Simulation summary

| Formula | System | Method | Remark | E(+1/0) − E_V, with E_V of amorphous InGaZnO4 [eV] |
|---|---|---|---|---|
| oxygen vacancy (V_O) close to the interface between amorphous SiO2 and amorphous InGaZnO4 (model 2) | within non-crystalline SiO2, 0.5 Å from interface no. 2 | HSE | one site in one model; a metastable level; includes a wider rearrangement of the stack; this method missed its lab check | 2.09 |